DFT results

Formula & Symmetry & Method & Remark & Result \\
\hline
lanthanum scandium selenide La3Sc2Se7 & #12 & r²SCAN+rVV10 & metallic, and in good metals electrons carry most of the heat & K/G 2.20; longitudinal sound velocity 4.39 km/s; transverse sound velocity 2.34 km/s; vm 2.61 km/s; Debye temperature (ΘD) 262 K; minimum lattice thermal conductivity 0.57 W m-1 K-1 \\
InGe6Se8 & #148 & r²SCAN+rVV10 & - & plasma frequency 1.36 eV; Fermi velocity vF (rms) 2.23 ×10⁵ m/s; product of resistivity and mean free path 62.2 ×10⁻¹⁶ Ω m²; lowest Drude plasma frequency 1.09 eV; highest plasma frequency ωp in any direction 1.79 eV; resistivity–mean free path product along the best axis 39.1 ×10⁻¹⁶ Ω m² \\